| compound | system | method | remark | result |
|---|---|---|---|---|
| silicon-rich hydrogenated amorphous silicon nitride (SiN:H) with 13% H (modelled as Si52N56H16) | reaction Si-N + NH3 → Si-NH2 + H-N of one molecule with one Si-N bond, at one 1.71 Å bond picked as typical, with the attacked Si bonded to 1 H and 3 N, and the leaving N to 3 Si at angles of 115° and 118° to the bond | transition-state theory on r²SCAN+rVV10 | not checked against measurements; the glass is a bond-switching model; other bonds change too; may be several orders of magnitude too high; the attacked bond doesn't fully break; includes a lasting rearrangement of the glass; no tunnelling or back reaction | log10 of the rate per bond in s⁻¹ (in equilibrium with the gas at 1 bar, 25 °C) -47.1 |
| amorphous SiBCN with 8% H (modelled as Si28B24N54C8H10) | reaction B-C + NH3 → B-NH2 + H-C of one molecule with one B-C bond, at one 1.62 Å bond picked as typical, with the attacked B bonded to 2 N and 1 C, and the leaving C to 3 B and 1 Si at angles of 104°, 113° and 133° to the bond | transition-state theory on r²SCAN+rVV10 | not checked against measurements; the glass is a bond-switching model; other bonds change too; this glass's gap and easiest reactions may be those of defects; no tunnelling or back reaction | log10 of the rate per bond in s⁻¹ (in equilibrium with the gas at 1 bar, 400 °C) -10.6; log10 of the rate per bond in s⁻¹ (in equilibrium with the gas at 1 bar, 900 °C) -4.0 |
| hydrogenated amorphous silicon, with 10% H (modelled as H12Si108) | reaction Si-Si + HF → Si-F + H-Si of one molecule with one Si-Si bond, at one 2.37 Å bond picked as typical, with the attacked Si bonded to 4 Si, and the leaving Si to 4 Si at angles of 90°, 96° and 116° to the bond | transition-state theory on r²SCAN+rVV10 | not checked against measurements; a learned potential made the glass; some cells of the glass have a lower form; may be several orders of magnitude too high; the highest of 2 saddles; no tunnelling or back reaction | log10 of the rate per bond in s⁻¹ (in equilibrium with the gas at 1 bar, 25 °C) -14.1 |
| ZrSiO4 in the amorphous state | reaction Si-O + H2O → Si-OH + H-O of one molecule with one Si-O bond, at one 1.67 Å bond of the attacked SiO4 unit, selected for low transition-state energy, the leaving O bound to 1 Si and 2 Zr at 98° and 105° from the bond | transition-state theory on r²SCAN+rVV10 | not checked against measurements; a learned potential made the glass; other bonds change too; the search is unsure in glasses with a metal; rough, as the saddle's unstable mode wasn't resolved; no tunnelling or back reaction | log10 of the rate per bond in s⁻¹ (in equilibrium with the gas at 1 bar, 400 °C) 4.5; log10 of the rate per bond in s⁻¹ (in equilibrium with the gas at 1 bar, 900 °C) 4.6 |
| amorphous Si2N2O | reaction Si-O + NH3 → Si-NH2 + H-O of one molecule with one Si-O bond, at one 1.61 Å bond picked as typical, with the attacked Si bonded to 3 O and 1 N, and the leaving O to 2 Si at an angle of 122° to the bond | transition-state theory on r²SCAN+rVV10 | not checked against measurements; a learned potential made the glass; other bonds change too; the attacked bond doesn't fully break; no tunnelling or back reaction | log10 of the rate per bond in s⁻¹ (in equilibrium with the gas at 1 bar, 400 °C) -17.8; log10 of the rate per bond in s⁻¹ (in equilibrium with the gas at 1 bar, 900 °C) -8.2 |
| As2Se3 in the amorphous state | reaction As-Se + H2O → As-OH + H-Se of one molecule with one As-Se bond, single reaction site picked for a low TS: breaking bond 2.52 Å, first shell of attacked As 3 Se, first shell of leaving Se 2 As, angle at leaving atom 87° | transition-state theory on r²SCAN+rVV10 | not checked against measurements; a learned potential made the glass; may be several orders of magnitude too high; includes a lasting rearrangement of the glass; no tunnelling or back reaction | log10 of the rate per bond in s⁻¹ (in equilibrium with the gas at 1 bar, 25 °C) -1.9 |
| BPSG dielectric containing three boron and two phosphorus atoms per 14 silicon atoms (represented by Si28B6P4O75) | reaction P-O + H2O → P-OH + H-O of one molecule with one P-O bond, P–O scission at a site chosen as representative, 1.56 Å bond, target P bound to 4 O, leaving-group O shared by 1 P and 1 Si with a bridging angle of 147° | transition-state theory on r²SCAN+rVV10 | not checked against measurements; the glass is a bond-switching model; other bonds change too; the highest of 2 saddles; the H passes by way of another atom; a higher saddle may lie on the way; no tunnelling or back reaction | log10 of the rate per bond in s⁻¹ (in equilibrium with the gas at 1 bar, 400 °C) -3.1; log10 of the rate per bond in s⁻¹ (in equilibrium with the gas at 1 bar, 900 °C) 0.4 |
| Al2O3 in the amorphous state | reaction Al-O + NH3 → Al-NH2 + H-O of one molecule with one Al-O bond, bond selected as typical, Al–O distance 1.77 Å, first shell of 4 O for the attacked Al and 3 Al for the leaving O, Al–O–Al angles involving the bond 115°, 118° | transition-state theory on r²SCAN+rVV10 | not checked against measurements; a learned potential made the glass; other bonds change too; may be several orders of magnitude too high; the search is unsure in glasses with a metal; rough, as the saddle's unstable mode wasn't resolved; the attacked bond doesn't fully break; a higher saddle may lie on the way; no tunnelling or back reaction | log10 of the rate per bond in s⁻¹ (in equilibrium with the gas at 1 bar, 25 °C) -38.4 |
| Hf2Si2O5N2 in the amorphous state | reaction Si-N + HF → Si-F + H-N of one molecule with one Si-N bond, N bound to 3 Si is displaced from Si with 2 O and 2 N ligands, at a single representative 1.7 Å bond forming Si–N–Si angles of 122° and 123° | transition-state theory on r²SCAN+rVV10 | not checked against measurements; a learned potential made the glass; other bonds change too; the search is unsure in glasses with a metal; the attacked bond doesn't fully break; a higher saddle may lie on the way; no tunnelling or back reaction | log10 of the rate per bond in s⁻¹ (in equilibrium with the gas at 1 bar, 400 °C) -1.7; log10 of the rate per bond in s⁻¹ (in equilibrium with the gas at 1 bar, 900 °C) 1.4 |
| Zn2SiO4 in the amorphous state | reaction Zn-O + H2O → Zn-OH + H-O of one molecule with one Zn-O bond, attack at the Zn of one ZnO4 unit, on a typical 1.9 Å bond whose leaving O is linked to 1 Si and 2 Zn at 113° and 119° to it | transition-state theory on r²SCAN+rVV10 | not checked against measurements; a learned potential made the glass; other bonds change too; the search is unsure in glasses with a metal; rough, as the saddle's unstable mode wasn't resolved; the attacked bond doesn't fully break; includes a lasting rearrangement of the glass; a higher saddle may lie on the way; no tunnelling or back reaction | log10 of the rate per bond in s⁻¹ (in equilibrium with the gas at 1 bar, 400 °C) -4.3; log10 of the rate per bond in s⁻¹ (in equilibrium with the gas at 1 bar, 900 °C) -0.3 |
| SrTiO3 in the amorphous state | reaction Ti-O + H2O → Ti-OH + H-O of one molecule with one Ti-O bond, one typical site, d(Ti–O) = 1.87 Å, ∠Ti–O–X = 89°, 91° and 136° to this bond, attacked Ti coordination 4 O, leaving O coordination 2 Ti + 2 Sr | transition-state theory on r²SCAN+rVV10 | not checked against measurements; a learned potential made the glass; other bonds change too; may be several orders of magnitude too high; the search is unsure in glasses with a metal; rough, as the saddle's unstable mode wasn't resolved; leaves out any barrier to the bond's final parting; a higher saddle may lie on the way; no tunnelling or back reaction | log10 of the rate per bond in s⁻¹ (in equilibrium with the gas at 1 bar, 25 °C) -2.0 |
| HfSiO4 in the amorphous state | reaction Hf-O + H2O → Hf-OH + H-O of one molecule with one Hf-O bond, attack at the Hf of one HfO6 unit, on a typical 2.24 Å bond whose leaving O is linked to 1 Si and 2 Hf at 104° and 127° to it | transition-state theory on r²SCAN+rVV10 | not checked against measurements; a learned potential made the glass; other bonds change too; may be several orders of magnitude too high; the search is unsure in glasses with a metal; the attacked bond doesn't fully break; no tunnelling or back reaction | log10 of the rate per bond in s⁻¹ (in equilibrium with the gas at 1 bar, 25 °C) -5.5 |
| P-doped amorphous SiO2 (PSG) with eight Si atoms for every P atom (simulation cell Si32P4O74) | reaction Si-O + HCl → Si-Cl + H-O of one molecule with one Si-O bond, one site picked for a low-lying product, d(Si–O) = 1.63 Å, ∠Si–O–Si = 137°, attacked Si bound to 4 O, leaving O to 2 Si | transition-state theory on r²SCAN+rVV10 | not checked against measurements; the glass is a bond-switching model; may be several orders of magnitude too high; rough, as the saddle's unstable mode wasn't resolved; no tunnelling or back reaction | log10 of the rate per bond in s⁻¹ (in equilibrium with the gas at 1 bar, 25 °C) -34.2 |
| Na2Si2O5 in the amorphous state | reaction Si-O + H2O → Si-OH + H-O of one molecule with one Si-O bond, at one 1.57 Å bond between the attacked Si (bonded to 4 O) and the leaving O (bonded to 1 Si and 3 Na, at 92°, 100° and 147° to the bond), selected for its low transition state | transition-state theory on r²SCAN+rVV10 | not checked against measurements; a learned potential made the glass; other bonds change too; the search is unsure in glasses with a metal; the attacked bond doesn't fully break; no tunnelling or back reaction | log10 of the rate per bond in s⁻¹ (in equilibrium with the gas at 1 bar, 400 °C) 5.2; log10 of the rate per bond in s⁻¹ (in equilibrium with the gas at 1 bar, 900 °C) 5.1 |
| hydrogenated amorphous silicon carbide (SiC:H) with 42% H (modelled as Si40C44H60) | reaction Si-H + NH3 → Si-NH2 + H2 of one molecule with one Si-H bond, at one 1.5 Å bond picked for a low product, with the attacked Si bonded to 1 H and 3 C, and the leaving H to 1 Si | transition-state theory on r²SCAN+rVV10 | not checked against measurements; the glass is a bond-switching model; other bonds change too; no tunnelling or back reaction | log10 of the rate per bond in s⁻¹ (in equilibrium with the gas at 1 bar, 400 °C) -7.8; log10 of the rate per bond in s⁻¹ (in equilibrium with the gas at 1 bar, 900 °C) -2.2 |
| MgAl2O4 in the amorphous state | reaction Al-O + H2O → Al-OH + H-O of one molecule with one Al-O bond, one typical site, d(Al–O) = 1.91 Å, ∠Al–O–X = 91°, 95° and 166° to this bond, attacked Al coordination 6 O, leaving O coordination 3 Al + 1 Mg | transition-state theory on r²SCAN+rVV10 | not checked against measurements; a learned potential made the glass; other bonds change too; the search is unsure in glasses with a metal; no tunnelling or back reaction | log10 of the rate per bond in s⁻¹ (in equilibrium with the gas at 1 bar, 400 °C) -11.8; log10 of the rate per bond in s⁻¹ (in equilibrium with the gas at 1 bar, 900 °C) -5.0 |
| Ta2O5 in the amorphous state | reaction Ta-O + H2O → Ta-OH + H-O of one molecule with one Ta-O bond, single typical site: bond length 1.81 Å, Ta under attack with 5 O neighbors, departing O with 2 Ta neighbors and a bond angle of 141° | transition-state theory on r²SCAN+rVV10 | not checked against measurements; a learned potential made the glass; other bonds change too; the search is unsure in glasses with a metal; the attacked bond doesn't fully break; no tunnelling or back reaction | log10 of the rate per bond in s⁻¹ (in equilibrium with the gas at 1 bar, 400 °C) -2.4; log10 of the rate per bond in s⁻¹ (in equilibrium with the gas at 1 bar, 900 °C) 0.7 |
| amorphous SiCN:H with a hydrogen content of 39 at.% (simulation cell Si36N22C28H54) | reaction Si-N + HBr → Si-Br + H-N of one molecule with one Si-N bond, at one 1.76 Å bond between the attacked Si (bonded to 1 H, 1 N, 2 C) and the leaving N (bonded to 3 Si, at 112° and 128° to the bond), selected for its low transition state | transition-state theory on r²SCAN+rVV10 | not checked against measurements; the glass is a bond-switching model; may be several orders of magnitude too high; rough, as the saddle's unstable mode wasn't resolved; a higher saddle may lie on the way; no tunnelling or back reaction | log10 of the rate per bond in s⁻¹ (in equilibrium with the gas at 1 bar, 25 °C) -0.9 |
| amorphous SiOCN with 11% H (modelled as Si40O40N18C10H14) | reaction Si-N + H2O → Si-OH + H-N of one molecule with one Si-N bond, at one 1.76 Å bond picked as typical, with the attacked Si bonded to 2 O and 2 N, and the leaving N to 3 Si at angles of 119° and 124° to the bond | transition-state theory on r²SCAN+rVV10 | not checked against measurements; the glass is a bond-switching model; may be several orders of magnitude too high; includes a lasting rearrangement of the glass; no tunnelling or back reaction | log10 of the rate per bond in s⁻¹ (in equilibrium with the gas at 1 bar, 25 °C) -21.7 |
| a-SiO2 (1 OH per 6 Si, Si36O75H6 supercell) | reaction Si-OH + NH3 → Si-NH2 + H2O of one molecule with one Si-OH bond, for cleavage of one 1.62 Å bond chosen for its low final-state energy, with attack on Si bound to 4 O and the leaving-group O joining 1 H and 1 Si at 114° | transition-state theory on r²SCAN+rVV10 | not checked against measurements; the glass is a bond-switching model; other bonds change too; may be several orders of magnitude too high; the highest of 2 saddles; no tunnelling or back reaction | log10 of the rate per bond in s⁻¹ (in equilibrium with the gas at 1 bar, 25 °C) -14.8 |
| SiO2 in the amorphous state | reaction Si-O + NH3 → Si-NH2 + H-O of one molecule with one Si-O bond, single typical site: bond length 1.63 Å, Si under attack with 4 O neighbors, departing O with 2 Si neighbors and a bond angle of 126° | transition-state theory on r²SCAN+rVV10 | not checked against measurements; a learned potential made the glass; other bonds change too; no tunnelling or back reaction | log10 of the rate per bond in s⁻¹ (in equilibrium with the gas at 1 bar, 400 °C) -8.5; log10 of the rate per bond in s⁻¹ (in equilibrium with the gas at 1 bar, 900 °C) -2.8 |
| amorphous Si42C10O64 cell representing H-free SiOC with 9 at.% C | reaction Si-C + NH3 → Si-NH2 + H-C of one molecule with one Si-C bond, for cleavage of one typical Si–C bond of length 1.89 Å, Si center bound to 2 O and 2 C, departing C bound to 4 Si, angles at C of 84°, 103° and 112° to the bond | transition-state theory on r²SCAN+rVV10 | not checked against measurements; the glass is a bond-switching model; other bonds change too; no tunnelling or back reaction | log10 of the rate per bond in s⁻¹ (in equilibrium with the gas at 1 bar, 400 °C) -21.8; log10 of the rate per bond in s⁻¹ (in equilibrium with the gas at 1 bar, 900 °C) -10.5 |
| HfO2 in the amorphous state | reaction Hf-O + NH3 → Hf-NH2 + H-O of one molecule with one Hf-O bond, attack at the Hf of one HfO6 unit, on a typical 2.2 Å bond whose leaving O is shared by 4 Hf at 99°, 102° and 105° to it | transition-state theory on r²SCAN+rVV10 | not checked against measurements; a learned potential made the glass; other bonds change too; may be several orders of magnitude too high; the search is unsure in glasses with a metal; the attacked bond doesn't fully break; no tunnelling or back reaction | log10 of the rate per bond in s⁻¹ (in equilibrium with the gas at 1 bar, 25 °C) -37.6 |
| Si27C18O45H54 model of organosilicate glass (SiCOH) with a methyl-to-silicon ratio of 2:3 | reaction Si-O + H2S → Si-SH + H-O of one molecule with one Si-O bond, cleavage of one 1.64 Å bond chosen for a low-lying product, between an attacked Si bonded to 3 O and 1 C and a leaving O bridging 2 Si at an angle of 134° | transition-state theory on r²SCAN+rVV10 | not checked against measurements; the glass is a bond-switching model; may be several orders of magnitude too high; rough, as the saddle's unstable mode wasn't resolved; includes a lasting rearrangement of the glass; no tunnelling or back reaction | log10 of the rate per bond in s⁻¹ (in equilibrium with the gas at 1 bar, 25 °C) -27.4 |
| amorphous La2Si2O7 | reaction Si-O + H2O → Si-OH + H-O of one molecule with one Si-O bond, at one 1.62 Å bond picked for a low product, with the attacked Si bonded to 4 O, and the leaving O to 1 Si and 2 La at angles of 100° and 145° to the bond | transition-state theory on r²SCAN+rVV10 | not checked against measurements; a learned potential made the glass; other bonds change too; may be several orders of magnitude too high; the search is unsure in glasses with a metal; a higher saddle may lie on the way; no tunnelling or back reaction | log10 of the rate per bond in s⁻¹ (in equilibrium with the gas at 1 bar, 25 °C) -7.4 |
| MgSiO3 in the amorphous state | reaction Si-O + H2O → Si-OH + H-O of one molecule with one Si-O bond, at one 1.55 Å bond of the attacked SiO4 unit, selected for low transition-state energy, the leaving O bridging 1 Si and 1 Mg at an angle of 151° | transition-state theory on r²SCAN+rVV10 | not checked against measurements; a learned potential made the glass; other bonds change too; the search is unsure in glasses with a metal; rough, as the saddle's unstable mode wasn't resolved; the attacked bond doesn't fully break; no tunnelling or back reaction | log10 of the rate per bond in s⁻¹ (in equilibrium with the gas at 1 bar, 400 °C) 4.9; log10 of the rate per bond in s⁻¹ (in equilibrium with the gas at 1 bar, 900 °C) 4.8 |
| CaMgSi2O6 in the amorphous state | reaction Mg-O + H2O → Mg-OH + H-O of one molecule with one Mg-O bond, at one 1.97 Å bond picked as typical, with the attacked Mg bonded to 6 O, and the leaving O to 1 Si, 1 Mg and 1 Ca at angles of 101° and 129° to the bond | transition-state theory on r²SCAN+rVV10 | not checked against measurements; a learned potential made the glass; other bonds change too; the search is unsure in glasses with a metal; the attacked bond doesn't fully break; no tunnelling or back reaction | log10 of the rate per bond in s⁻¹ (in equilibrium with the gas at 1 bar, 400 °C) 2.3; log10 of the rate per bond in s⁻¹ (in equilibrium with the gas at 1 bar, 900 °C) 3.5 |
| amorphous Al2SiO5 | reaction Si-O + NH3 → Si-NH2 + H-O of one molecule with one Si-O bond, at one 1.57 Å bond picked for a low transition state, with the attacked Si bonded to 4 O, and the leaving O to 1 Si and 1 Al at an angle of 147° to the bond | transition-state theory on r²SCAN+rVV10 | not checked against measurements; a learned potential made the glass; other bonds change too; may be several orders of magnitude too high; the search is unsure in glasses with a metal; the attacked bond doesn't fully break; no tunnelling or back reaction | log10 of the rate per bond in s⁻¹ (in equilibrium with the gas at 1 bar, 25 °C) -10.9 |
| fluorosilicate glass (SiOF) with 7% F (modelled as Si36F8O68) | reaction Si-O + NH3 → Si-NH2 + H-O of one molecule with one Si-O bond, at one 1.62 Å bond picked as typical, with the attacked Si bonded to 4 O, and the leaving O to 2 Si at an angle of 142° to the bond | transition-state theory on r²SCAN+rVV10 | not checked against measurements; the glass is a bond-switching model; other bonds change too; may be several orders of magnitude too high; no tunnelling or back reaction | log10 of the rate per bond in s⁻¹ (in equilibrium with the gas at 1 bar, 25 °C) -20.9 |
| BSG (Si30B8O72, B:Si = 4:15) | reaction B-O + NH3 → B-NH2 + H-O of one molecule with one B-O bond, B–O scission at a site chosen as representative, 1.36 Å bond, target B bound to 3 O, leaving-group O shared by 1 B and 1 Si with a bridging angle of 145° | transition-state theory on r²SCAN+rVV10 | not checked against measurements; the glass is a bond-switching model; other bonds change too; may be several orders of magnitude too high; no tunnelling or back reaction | log10 of the rate per bond in s⁻¹ (in equilibrium with the gas at 1 bar, 25 °C) -15.2 |
| TiO2 in the amorphous state | reaction Ti-O + HF → Ti-F + H-O of one molecule with one Ti-O bond, single reaction site picked for a low TS: breaking bond 1.78 Å, first shell of attacked Ti 5 O, first shell of leaving O 2 Ti, angle at leaving atom 131° | transition-state theory on r²SCAN+rVV10 | not checked against measurements; a learned potential made the glass; other bonds change too; the search is unsure in glasses with a metal; the attacked bond doesn't fully break; the energy may include a settling of the glass; no tunnelling or back reaction | log10 of the rate per bond in s⁻¹ (in equilibrium with the gas at 1 bar, 400 °C) 7.1; log10 of the rate per bond in s⁻¹ (in equilibrium with the gas at 1 bar, 900 °C) 6.4 |
| amorphous SiOₓ with x = 1.75 (modelled as Si40O70) | reaction Si-O + NH3 → Si-NH2 + H-O of one molecule with one Si-O bond, at one 1.63 Å bond picked as typical, with the attacked Si bonded to 3 O and 1 Si, and the leaving O to 2 Si at an angle of 147° to the bond | transition-state theory on r²SCAN+rVV10 | not checked against measurements; the glass is a bond-switching model; other bonds change too; the attacked bond doesn't fully break; no tunnelling or back reaction | log10 of the rate per bond in s⁻¹ (in equilibrium with the gas at 1 bar, 400 °C) -9.8; log10 of the rate per bond in s⁻¹ (in equilibrium with the gas at 1 bar, 900 °C) -3.5 |